At the r2SCAN+rVV10 level, AgCeI6 (space group P-1) shows a nearest neighbours (Ag–I) of 2.83 Å and a nearest neighbours (Ce–I) of 2.96 Å.
At the r2SCAN level, YNi4P3 (space group P4/mmm) shows a field gradient Vzz (Y) of -0.70 ×10²¹ V/m², a field gradient's asymmetry (Y) of 0.00, a field gradient Vzz (Ni) of 1.69 ×10²¹ V/m², a field gradient's asymmetry (Ni) of 0.93, a quadrupole coupling size (Ni) of 6.61 MHz and a highest NQR line (Ni) of 3.75 MHz.
According to r2SCAN+rVV10, AgCl6Cs2Pu (space group Fm-3m) has a volume of 31.1 Å³/atom.
At the r2SCAN+rVV10 level, CN3Y8 (space group R-3m) shows an electrons per atom (filled shells, Y 4d) of 1.8, a band centre from the Fermi level (filled shells, Y 4d) of -1.95 eV, an electrons per atom (filled shells, C 2p) of 3.3, a band centre from the Fermi level (filled shells, C 2p) of -2.24 eV, an electrons per atom (filled shells, N 2p) of 4.1 and a band centre from the Fermi level (filled shells, N 2p) of -3.72 eV.
At the r2SCAN level, Ag4In3Sr2 (space group Cmce) shows a reflectance (450 nm) of 64 %, a reflectance (550 nm) of 70 %, a reflectance (633 nm) of 73 % and a reflectance (650 nm) of 73 %.
According to r2SCAN, CoCuLa3 (space group P-1) has an elastic constant (C44) of 16.1 GPa, an elastic constant (C55) of 9.5 GPa, an elastic constant (C66) of 11.5 GPa, an elastic constant (C14) of -1.3 GPa, an elastic constant (C15) of 2.7 GPa and an elastic constant (C16) of 1.0 GPa.
According to r2SCAN, GaPt2Ti (space group P63/mmc) has a nearest neighbours (Pt–Ga) of 2.54 Å and a nearest neighbours (Pt–Ti) of 2.78 Å.
At the r2SCAN level, C3Ta4Zn (space group P63/mmc) shows an interband ε2 (0.5 eV) of 45, an interband ε2 (0.75 eV) of 35, an interband ε2 (1 eV) of 38, an interband ε2 (1.25 eV) of 36, an interband ε2 (1.5 eV) of 39 and an interband ε2 (2 eV) of 23.
At the r2SCAN shifted to the HSE06 gap level, Bi3Br2NaO4 (space group Amm2) shows a refractive index at long wavelengths of 2.21, an electronic permittivity of 4.88, a refractive index at 589 nm of 2.29, a birefringence at long wavelengths of 0.130, a birefringence at 589 nm of 0.147 and a Abbe number of 20.
At the r2SCAN level, AlB2Ni5Sc2 (space group P4/mbm) shows an electrons per atom (filled shells, Sc 3d) of 1.9, a band centre from the Fermi level (filled shells, Sc 3d) of -2.88 eV, an electrons per atom (filled shells, Ni 3d) of 8.8, a band centre from the Fermi level (filled shells, Ni 3d) of -2.68 eV, an electrons per atom (filled shells, Al 3p) of 2.6 and a band centre from the Fermi level (filled shells, Al 3p) of -3.62 eV.
At the r2SCAN level, AuGe2PdSr (space group I-4m2) shows an interband ε2 (0.5 eV) of 42, an interband ε2 (0.75 eV) of 20, an interband ε2 (1 eV) of 12, an interband ε2 (1.25 eV) of 12, an interband ε2 (1.5 eV) of 10 and an interband ε2 (2 eV) of 9.5.
At the r2SCAN level, ordered Ba2.5Ca0.5Mg2 (space group P4/mmm) shows a plasma frequency of 2.87 eV, a rms Fermi velocity of 4.09 ×10⁵ m/s, a resistivity times mean free path of 25.4 ×10⁻¹⁶ Ω m², a lowest plasma frequency of 2.13 eV, a highest plasma frequency of 3.18 eV and a resistivity times mean free path along best axis of 20.4 ×10⁻¹⁶ Ω m².
At the r2SCAN level, InPdTi2 (space group P4/mmm) shows an electrons per atom (filled shells, Ti 3d) of 2.9, a band centre from the Fermi level (filled shells, Ti 3d) of -1.64 eV, an electrons per atom (filled shells, Pd 4d) of 9.2, a band centre from the Fermi level (filled shells, Pd 4d) of -3.82 eV, an electrons per atom (filled shells, In 5s) of 1.1 and a band centre from the Fermi level (filled shells, In 5s) of -6.37 eV.
According to r2SCAN, BaZnOS (space group Cmcm) has a bulk modulus of 67 GPa.
At the r2SCAN level, Ba4InNb3O12 (space group Im-3m) shows a log moment slope with log volume of 0.14 and a hydrostatic bulk modulus of 168 GPa.
At the r2SCAN level, ScNi2Ga3 (space group P6/mmm) shows a states at the Fermi level of 0.41 per eV per atom.